{"formula": "H2* + I* → HI* + H* at the (111) facet of Al3Sc terminated by both Al and Sc, with 6.0 I per nm² already preadsorbed", "case": "lateral cell area: 1.16 nm²", "xc": "optB88-vdW//rev-vdW-DF2", "remark": "the same calculation in rev-vdW-DF2 missed its lab check on clean surfaces' barriers; the barrier may be too high, as the path starts above the reactants' lowest state", "reaction barrier referenced to the separately adsorbed reactants [eV]": 1.13, "reverse reaction barrier with respect to separately adsorbed products [eV]": 0.54}
{"formula": "step in which adsorbed Pt(CH3)2(CO)2 and adsorbed O react to give adsorbed Pt(CH3)2(CO) and adsorbed CO2 on Pt(111)", "xc": "optB88-vdW//rev-vdW-DF2", "remark": "the same calculation in rev-vdW-DF2 missed its lab check", "reaction barrier referenced to the separately adsorbed reactants [eV]": 1.07}
{"formula": "Ir(acac)* + O* ⟶ Ir* + CH3C(O)2CHC(CH3)O* step on Ir(100)", "case": "acac: acetylacetonate", "xc": "optB88-vdW//rev-vdW-DF2", "remark": "the same calculation in rev-vdW-DF2 missed its lab check", "reaction barrier referenced to the separately adsorbed reactants [eV]": 1.52}
{"formula": "reaction MoCp2* + H* → Mo(Cp)* + CpH* on Si-terminated hexagonal MoSi2(10-11)", "xc": "RPBE//rev-vdW-DF2", "remark": "the surface itself rearranges; the path may rise further; only an estimate, as no saddle converged", "reaction barrier referenced to the separately adsorbed reactants [eV]": 1.28}
{"formula": "the reaction Rh(chd)* + O* → Rh* + cyclo[CH(O)CHCH2CH2CHCH]* on Rh(100)", "case": "chd: 1,3-cyclohexadiene", "xc": "rev-vdW-DF2", "remark": "this method missed its lab check; the saddle is only one stage's, and another may be higher; a lower path, on which other bonds change too, may exist; the barrier may be too low, as DFT didn't follow the whole path; the barrier may be far too high, as the path may not begin at the reactant's lowest pose; DFT didn't follow the whole path", "reaction barrier referenced to the separately adsorbed reactants [eV]": 1.66}
{"formula": "conversion of adsorbed MoI4 and adsorbed SiCl3 into adsorbed MoI3 and adsorbed SiCl3I on Si-terminated Mo5Si3(110)", "xc": "optB88-vdW//rev-vdW-DF2", "remark": "the same calculation in rev-vdW-DF2 missed its lab check; only an estimate, as no saddle converged", "reaction barrier referenced to the separately adsorbed reactants [eV]": 2.55}
{"formula": "surface reaction Mo(CO)6(ads) + O(ads) → Mo(CO)5(ads) + CO2(ads) on Mo(321) bearing 10.8 preadsorbed O per nm²", "case": "lateral cell area: 1.67 nm²", "xc": "rev-vdW-DF2", "remark": "this method missed its lab check on clean surfaces' barriers; an adsorbed state may be short-lived; the barrier may be too high, as the path starts above the reactants' lowest state", "reaction barrier referenced to the separately adsorbed reactants [eV]": 3.57}
{"formula": "the reaction Hf(N(CH3)2)CpN* + H* → HfCpN* + HN(CH3)2* on Hf/N-terminated HfN(100)", "xc": "r2SCAN+rVV10//rev-vdW-DF2", "remark": "the same calculation in rev-vdW-DF2 missed its lab check; the saddle is only one stage's, and another may be higher; DFT didn't follow the whole path", "reaction barrier referenced to the separately adsorbed reactants [eV]": 2.35}
{"formula": "reaction Ru(cod)(CO)3* + O* → Ru(CO)3* + cyclo[CH(O)CH2CH2CHCHCH2CH2CH]* on Ru(0001) precovered with 7.5 O per nm²", "case": "1.59 nm² cell, cod: 1,5-cyclooctadiene", "xc": "RPBE//rev-vdW-DF2", "remark": "a ligand is bound by another atom than usual; the barrier may be far too high, as the path may not begin at the reactant's lowest pose; the path's real top is probably higher; only an estimate, as no saddle converged", "reaction barrier referenced to the separately adsorbed reactants [eV]": 3.11}
{"formula": "the reaction CoCp2* + O* → Co(Cp)* + cyclo[CH(O)CHCHCHCH]* on Co(0001)", "xc": "optB88-vdW//rev-vdW-DF2", "remark": "the same calculation in rev-vdW-DF2 missed its lab check; only an estimate, as no saddle converged", "reaction barrier referenced to the separately adsorbed reactants [eV]": 1.33}
{"formula": "reaction MoF5* + Si* → MoF4* + SiF* on Si-terminated Mo3Si(110) precovered with 8.9 Si per nm²", "case": "lateral cell area: 1.35 nm²", "xc": "rev-vdW-DF2", "remark": "this method missed its lab check on clean surfaces' barriers; only an estimate, as no saddle converged", "reaction barrier referenced to the separately adsorbed reactants [eV]": 0.37}
{"formula": "reaction of adsorbed NiCl2 with adsorbed H to form adsorbed NiCl and adsorbed HCl on the Al-terminated (10-11) facet of Ni2Al3", "xc": "optB88-vdW//rev-vdW-DF2", "remark": "the same calculation in rev-vdW-DF2 missed its lab check; the saddle is only one stage's, and another may be higher; DFT didn't follow the whole path", "reaction barrier referenced to the separately adsorbed reactants [eV]": 2.17}